DFT results

We ran DFT-PBEsol on substitutional K on the Sr site (KSr) in orthorhombic SrLu2O4 [#70] (site fraction 1/4) (remark: doubtful: it relaxed to a cell whose proportions differ from the given one's by over 8%) and found that its net spin moment of the cell is 0.997 μB and its largest spin moment on one atom is 0.098 μB. We ran DFT-PBEsol on Mn substituting for Si in tetragonal SiS2 [I-42d] (1 in 8) and found that its net spin moment of the cell is 3 μB and its largest spin moment on one atom is 2.613 μB. When a neutral missing Ca atom (VCa) in orthorhombic CaMn2NAs [#63] (30-atom supercell) is calculated with DFT-HSE06 (remark: doubtful), the net spin moment of the cell is 0.250 μB and the largest spin moment on one atom is 4.015 μB. We ran r2SCAN+rVV10 on In substituting for Ge in SrSnGeO5 [C2/c] (1 in 4) and found that its net spin moment of the cell is 1 μB and its largest spin moment on one atom is 0.252 μB.